Formula & Space group & Theory & Remark & ΔE$_{f}$ [eV per atom] \\
\hline
Cu3AgBr4 & Pm-3m & BLYP & doubtful: it includes the strain energy of another functional's geometry & -0.15 \\
Rh$_{2}$LaB$_{2}$C & I4/mmm & DFT-r2SCAN & - & -0.69 \\
Hf2TaNbC4 & P4/mmm & MACE-MPA-0 (machine-learned potential) & - & -0.84 \\
WCuAgTi & P4mm & DFT-r2SCAN & - & 0.14 \\
YAuSn & P63mc & DFT-PBE & - & -0.84 \\
NiAl2 & P-3m1 & MACE-MPA-0 (machine-learned potential) & - & -0.31 \\
In4P3Sb & I-42m & revTPSS & doubtful: it includes the strain energy of another functional's geometry & -0.10 \\
Zn$_{2}$CdSeTe$_{2}$ & I$\bar{4}$m2 & DFT (LDA) & - & -0.44 \\